Computed values

[r2SCAN+rVV10] C₁₀H₁₂IN₃ [P1̄]: nearest-neighbour bond length d(C–H) = 1.08 Å, nearest-neighbour N–N distance = 1.31 Å, nearest-neighbour bond length d(C–N) = 1.37 Å, nearest-neighbour bond length d(H–I) = 2.90 Å
[r²SCAN] TbCuIn [P6̄2m]: nearest-neighbour bond length d(Cu–In) = 2.72 Å, nearest-neighbour bond length d(Tb–Cu) = 2.98 Å
[r²SCAN] Mn₃Ni₅ [Cmmm]: nearest-neighbour bond length d(Mn–Ni) = 2.49 Å
[r2SCAN+rVV10] K₃ScP₂ [Ibam]: nearest-neighbour bond length d(Sc–P) = 2.59 Å, nearest-neighbour bond length d(K–P) = 3.25 Å
[r²SCAN] YRh2Cu3 [P6/mmm]: nearest-neighbour Cu–Cu distance = 2.49 Å, nearest-neighbour bond length d(Rh–Cu) = 2.58 Å, nearest-neighbour bond length d(Y–Rh) = 2.88 Å
[r²SCAN] CuAl₂S₄ [P4̄2m]: nearest-neighbour bond length d(Al–S) = 2.26 Å, nearest-neighbour bond length d(Cu–S) = 2.30 Å
[r²SCAN] alpha′-gallium(III) sulfide [Cc]: nearest-neighbour bond length d(Ga–S) = 2.20 Å
[r2SCAN+U+rVV10] RbSnVBr₆ [P312]: nearest-neighbour bond length d(V–Br) = 2.61 Å, nearest-neighbour bond length d(Sn–Br) = 2.81 Å, nearest-neighbour bond length d(Rb–Br) = 3.36 Å
[r²SCAN] IrZn4Ga [C2/c]: nearest-neighbour Zn–Zn distance = 2.47 Å, nearest-neighbour bond length d(Ir–Ga) = 2.50 Å
[r²SCAN] SrCo2Si [R-3m]: nearest-neighbour bond length d(Co–Si) = 2.36 Å, nearest-neighbour bond length d(Sr–Co) = 2.90 Å
[r²SCAN] Ba2SrBiO6 [P21/c]: nearest-neighbour bond length d(Bi–O) = 2.10 Å, nearest-neighbour bond length d(Sr–O) = 2.43 Å, nearest-neighbour bond length d(Ba–O) = 2.69 Å
[r²SCAN] LaMgAg [P-6m2]: nearest-neighbour bond length d(Mg–Ag) = 2.91 Å, nearest-neighbour bond length d(La–Mg) = 3.40 Å